Crystal	System	Theory	Restoring force on GeF at 15.78 fs [eV/Å]	Restoring force on GeF at 33.19 fs [eV/Å]	Restoring force on GeF at 52.72 fs [eV/Å]	Restoring force on GeF at 75.6 fs [eV/Å]	Restoring force on GeF at 105.02 fs [eV/Å]	Restoring force on GeF at 134.44 fs [eV/Å]
initially bare Ge(100), with buckled dimers (p(2×2)), then modified (added F: 1.6 per nm²)	recoil ejection of GeF from the surface, kick along the outward normal to the group GeF as a whole, which has 3 Ge-Ge bonds to the surface and whose Ge lies 1.68 Å below the highest atom, 1.28 nm² cell at 0 K, one trajectory after a recoil of 5.713 eV	r2SCAN molecular dynamics	2.62	3.16	1.34	1.06	0.97	0.84